When a recoiling Ga atom in GaSb (F-43m) (bonded to 4 Sb, 144-atom cell at 0 K, kicked along [-1 1 0.2], 43° from pointing at a bonded neighbour, on a line that passes 0.6 Å from the Ga atom 4.3 Å ahead, one trajectory after a recoil of 7.57 eV) is calculated with r2SCAN molecular dynamics, the PKA kinetic energy at t = 5.19 fs is 7.36 eV, the PKA kinetic energy at t = 7.68 fs is 7.13 eV, the PKA kinetic energy at t = 12.8 fs is 6.44 eV, the PKA kinetic energy at t = 18.22 fs is 5.55 eV, the PKA kinetic energy at t = 27.2 fs is 4.44 eV and the PKA kinetic energy at t = 40.33 fs is 4.03 eV.